DFT results

We ran PBEsol, with HSE06's band energies on trigonal MoSSe [P-3m1] and found that its acoustic-phonon resistivity share ρac/ρ for electrons (nearest 5%) is 15 %, its τm (electrons) is 32 fs, its μe (best axis, full e–ph matrix elements) is 100 cm2/V·s, its magnitude of the Seebeck coefficient at an electron concentration of 10¹⁸ cm⁻³ in that model is 590 μV K⁻¹, its n-type density-of-states effective mass from HSE06 bands is 3.38 m₀ and its μe ⊥ c is 100 cm2/V·s.